Simulation summary

1. F/Si(111) at a coverage of one F on every top-layer Si atom, etch step (*Si)3SiF + MeOH(g) → (*Si)3Si(OCH3) + HF(g) (MeOH replacing F), 1.15 nm² cell: transition-state theory on r2SCAN+rVV10 (remark: this method missed its lab check on barriers) log10 of the rate of crossing the barrier in s⁻¹ (from the gas at 1 Torr, per free site, 25 °C) -7.2, log10 of the rate of crossing the barrier in s⁻¹ (from the gas at 1 Torr, per free site, 250 °C) -3.7, log10 of the rate of crossing the barrier in s⁻¹ (from the gas at 1 Torr, per free site, 600 °C) -1.7, log10 of the rate constant of crossing the barrier in s⁻¹ (from the adsorbed state, 25 °C) -1.2, log10 of the rate constant of crossing the barrier in s⁻¹ (from the adsorbed state, 250 °C) 4.6, log10 of the rate constant of crossing the barrier in s⁻¹ (from the adsorbed state, 600 °C) 7.7
2. amorphous SiO2 with 4.1 OH per nm², etch step (*O)3Si(OH) + HCOOH(g) → (*O)2Si(OCHO)(OH) + *OH (HCOOH breaking the Si-O back bond), at the Si that starts bonded to O at 1.59, O at 1.62, O at 1.64 and O at 1.65 Å, whose 1.62 Å bond breaks, 1.45 nm² cell: transition-state theory on HSE06-D3(BJ)//r2SCAN+rVV10 with a CCSD(T) cluster correction (remark: r2SCAN+rVV10 missed its lab check on barriers; one patch of a glass that a learned potential made; one site of one small amorphous model; the saddle may be that of another motion; the surface is metastable, as it has a lower form) log10 of the rate of crossing the barrier in s⁻¹ (from the gas at 1 Torr, per free site, 250 °C) -5.0, log10 of the rate of crossing the barrier in s⁻¹ (from the gas at 1 Torr, per free site, 600 °C) -2.5, log10 of the rate constant of crossing the barrier in s⁻¹ (from the adsorbed state, 25 °C) -12.2, log10 of the rate constant of crossing the barrier in s⁻¹ (from the adsorbed state, 250 °C) -1.7, log10 of the rate constant of crossing the barrier in s⁻¹ (from the adsorbed state, 600 °C) 4.0